Simulation summary

Formula & Symmetry & Method & Remark & Result \\
\hline
InGeP & Cm & OFR2 & doubtful: it includes the strain energy of another functional's geometry & formation enthalpy 0.1 eV per atom \\
Hf3Fe & No. 123 & MACE-MPA-0 (machine-learned potential) & - & bulk modulus K 108 GPa \\